crystal, theory, result
"a Σ9(221) grain boundary in Mo, second form", "PET-MAD (a learned potential, grain ang: 18, relaxed ang: 12)", γGB 2.08 J m-2; excess volume per unit area 0.178 angstrom
(10-15) GB in Ru (model 2), r2SCAN, γGB 1.90 J m-2; excess volume per unit area 0.268 angstrom; GB resistance-area product (RA) 0.6545 fΩ m²